| Crystal | Case | Method | Remark | Segregation energy from the film center, negative if favorable [eV per Nb] |
|---|---|---|---|---|
| isolated slab with 6 metal-atom layers built from bulk ferroelectric Pca21 ZrO2 in the (100) orientation | c is the polar axis, 1×2 cell, bare, 1 Nb substituting Zr plus 1 N substituting O per 51 Å² cell, in the second cation layer | PBEsol on r²SCAN+rVV10 geometries | the same calculation in r2SCAN+rVV10 missed its lab check; the doped film is only metastable with the dopants in the middle | -0.136 |